compound & case & theory & remark & result \\
\hline
slab model of the orthorhombic Pca21 HfO2 (001) surface (free-standing, 6 cation layers) & polarization axis c, +3% applied biaxial strain, 1 OH⁻ bound to the positively poled surface and as many H⁺ to the negatively poled one per 28 Å² cell & r2SCAN+rVV10 & not checked against measurements & expansion (+) or contraction (−) of the 1–2 cation layer spacing relative to bulk (numbering starts at the face the polarization points toward) -5.7 %; expansion (+) or contraction (−) of the 2–3 cation layer spacing relative to bulk (numbering starts at the face the polarization points toward) -1.5 %; expansion (+) or contraction (−) of the 3–4 cation layer spacing relative to bulk (numbering starts at the face the polarization points toward) -1.3 %; expansion (+) or contraction (−) of the 4–5 cation layer spacing relative to bulk (numbering starts at the face the polarization points toward) 1.2 %; expansion (+) or contraction (−) of the 5–6 cation layer spacing relative to bulk (numbering starts at the face the polarization points toward) -2.4 % \\
slab model of the orthorhombic Pca21 ZrO2 (110) surface (free-standing, 8 cation layers) & polar axis along c, 3 HCl adsorbed on each surface per 37 Å² cell & r2SCAN+rVV10 & not checked against measurements & interlayer relaxation between cation layers 1 and 2 relative to the bulk (numbered from the surface, averaged over both faces) 7.0 %; interlayer relaxation between cation layers 2 and 3 relative to the bulk (numbered from the surface, averaged over both faces) -3.2 %; interlayer relaxation between cation layers 3 and 4 relative to the bulk (numbered from the surface, averaged over both faces) 3.7 %; interlayer relaxation between cation layers 4 and 5 relative to the bulk (numbered from the surface, averaged over both faces) -1.6 % \\